DFT results

Task: estimate the HSE06 hybrid DFT result for ordered InZrSe₁.₅S₁.₅ (space group #6) (+3% equibiaxial strain in (001), other strain components zero).
Answer: density of states within about 0.2 eV of the Fermi level 0.585 states/eV per atom, energy relative to the unstrained cell 9.678 meV/atom and mean in-plane stress, positive in tension 0.578 GPa

Task: estimate the r2SCAN meta-GGA result for Mg2Hf2Pt4SbAs3 (space group C2).
Answer: formation energy -0.92 eV per atom

Task: estimate the r2SCAN meta-GGA result for Cs4Au2AsP (space group Amm2) (-2.4% uniaxial strain along [100], other dimensions held).
Answer: electron effective mass 0.39 electron masses

Q: What does r2SCAN meta-GGA give for Sn₅In₇ (space group #25)?
A: The formation energy is 0.10 eV per atom.

Q: What does r2SCAN meta-GGA give for Co₂VTa₃ (space group #42) (+1.5% [001] uniaxial strain)?
A: The lattice constant a is 4.895 Å, the lattice constant b is 8.384 Å, the lattice constant c is 8.583 Å, the density is 13.42 g/cm³, the mean distance to the nearest neighbour is 2.521 Å and the shortest distance from Co to its first shell of neighbours is 2.448 Å.

Task: estimate the rVV10 result for C₁₆H₂₂Br₆F₂As₂Sn (space group #2) (remark: without LO-TO splitting).
Answer: highest zone-center phonon 3127 cm⁻¹

Task: estimate the DFT (PBEsol) result for C₁₂H₃₆Br₂P₄Tc (space group #121).
Answer: magnetic moment 0.02 μB per atom

Task: estimate the HSE06 hybrid DFT result for NiAs-type NbS (space group P63/mmc).
Answer: density of states within about 0.2 eV of the Fermi level 0.531 states/eV per atom and mean Fermi velocity 6.711 10⁵ m/s

Q: What does DFT (PBEsol) give for Ni₃PtCo₄ (space group #12) (ε_biax = -1.5% in the (100) plane)?
A: The volume is 10.9 Å³ per atom.

Q: What does r2SCAN meta-GGA give for GaCaAsO (space group #186)?
A: The hole mass (harmonic mean over directions) is 0.235 m_e.

Task: estimate the TASK result for PbHgAg₂S₂Te₂ (space group #5).
Answer: computed band gap 0.00 eV

Task: estimate the DFT (PBEsol) result for SnCu₂Se₂Te (space group #44).
Answer: volume 24.3 Å³ per atom